Compound  Space group  System  Method  Remark  cut-off frequency below which phonon modes account for 50% of the lattice heat conduction [THz]  Phonon MFP at 50% thermal conductivity accumulation [nm]
3C-SiC  F-43m  Ni incorporated on the C sublattice, RTA at 300 K, 1×10²⁰ cm⁻³ defects in the +2 charge state, Ni displaced on relaxation into an interstitial–vacancy-like pair, without phonon–carrier scattering  HSE06 (partly with r2SCAN force constants) + T-matrix and Boltzmann transport  the same calculation in r2SCAN missed its lab check on dopants that give free carriers; the defect's scattering is probably a little low; may not be converged in the phonon mesh; from a small supercell, whose images affect the defect strongly  1.9  3700